{"formula": "product complex of the gas-phase protolysis Nb(N(CH3)2)5 + HCl → Nb(N(CH3)2)4Cl + HN(CH3)2", "case": "singlet", "xc": "PW6B95-D3(BJ)//ωB97X-D3(BJ)", "remark": "not checked against measurements", "enthalpy at 298 K relative to the separated reactants [kJ/mol]": -149.6}
{"formula": "encounter complex in the gas-phase protolytic reaction of In(CH3)F2 with HF yielding InF3 and CH4", "case": "singlet", "xc": "PBE0-D3(BJ)//ωB97X-D3(BJ)", "remark": "not checked against measurements", "enthalpy at 298 K relative to the separated reactants [kJ/mol]": -59.7}
{"formula": "product complex of the gas-phase abstraction Ni(Me-amd)2 + OH → Ni(CH3NC(CH3)NCH2)(Me-amd) + H2O", "case": "doublet; Me-amd: N,N'-dimethylacetamidinate", "xc": "PW6B95-D3(BJ)//ωB97X-D3(BJ)", "remark": "not checked against measurements", "enthalpy at 298 K relative to the separated reactants [kJ/mol]": -172.3}
{"formula": "reactant complex of the gas-phase ligand exchange Nb((CH3)3CN)(N(CH3)2)3 + AlH(CH3)2 → NbH((CH3)3CN)(N(CH3)2)2 + Al(N(CH3)2)(CH3)2", "case": "singlet", "xc": "PBE0-D3(BJ)//ωB97X-D3(BJ)", "remark": "not checked against measurements", "enthalpy at 298 K relative to the separated reactants [kJ/mol]": -148.3}
{"formula": "encounter complex in the gas-phase protolytic reaction of W(CH3O)2Br3 with CH3OH yielding W(CH3O)3Br2 and HBr", "case": "doublet", "xc": "PW6B95-D3(BJ)//ωB97X-D3(BJ)", "remark": "not checked against measurements; strong spin-orbit coupling is left out", "enthalpy at 298 K relative to the separated reactants [kJ/mol]": -89.7}
{"formula": "post-reactive complex for SnCl2 + SiHCl3 → Sn(SiCl3)Cl + HCl (silylation, gas phase)", "case": "singlet", "xc": "r²SCAN-D4//ωB97X-D3(BJ)", "remark": "not checked against measurements", "enthalpy at 298 K relative to the separated reactants [kJ/mol]": 85.6}
{"formula": "encounter complex in the gas-phase protolytic reaction of Ta(CH3)3Cl2 with HCOOH yielding Ta(HCOO)(CH3)2Cl2 and CH4", "case": "singlet", "xc": "PW6B95-D3(BJ)//ωB97X-D3(BJ)", "remark": "not checked against measurements", "enthalpy at 298 K relative to the separated reactants [kJ/mol]": -32.3}
{"formula": "reactant complex (RC) of the gas-phase abstraction reaction Hf(N(CH3)2)4 + CH3 → Hf(CH3NCH2)(N(CH3)2)3 + CH4", "case": "doublet", "xc": "PW6B95-D3(BJ)//ωB97X-D3(BJ)", "remark": "not checked against measurements", "enthalpy at 298 K relative to the separated reactants [kJ/mol]": -11.7}
{"formula": "encounter complex in the gas-phase protolytic reaction of ScCl3 with CH3CH2OH yielding Sc(CH3CH2O)Cl2 and HCl", "case": "singlet", "xc": "r²SCAN-D4//ωB97X-D3(BJ)", "remark": "not checked against measurements", "enthalpy at 298 K relative to the separated reactants [kJ/mol]": -143.1}
{"formula": "the product complex of the gas-phase ligand exchange Al(N(CH3)2)3 + Si2H6 → AlH(N(CH3)2)2 + CH3N(CH3)SiH2SiH3", "case": "singlet", "xc": "r²SCAN-D4//ωB97X-D3(BJ)", "remark": "not checked against measurements", "enthalpy at 298 K relative to the separated reactants [kJ/mol]": -50.0}